Calculated properties

With r²SCAN+U+rVV10, we obtain for NaTl3Mn2Br9 in P-3m1 a magnetization M of 0.60 μB per atom. With r²SCAN+U, we obtain for the barium copper vanadium fluoride Ba2Cu2VF12 in P-1, #2 a magnetization M of 0.00 μB per atom. With r2SCAN, we obtain for Ce2Ni4GeSi3 in P-4m2, #115 a magnetization M of 0.00 μB per atom. Calculations on intermetallic La2YBi2 in P4/mbm, #127 with r²SCAN+rVV10 yield a magnetization M of 0.00 μB per atom. With r2SCAN, we obtain for the rubidium sodium neptunium fluoride RbNaNpF6 in P-31c, #163 a magnetization M of 0.00 μB per atom. With r2SCAN, we obtain for intermetallic Mn3Fe in Pmm2, #25 a magnetization M of 0.00 μB per atom. With r2SCAN, we obtain for intermetallic NbFeRu2 in P4/mmm, #123 a magnetization M of 0.00 μB per atom. With r²SCAN+rVV10, we obtain for NpH2Br in R-3m a magnetization M of 0.00 μB per atom.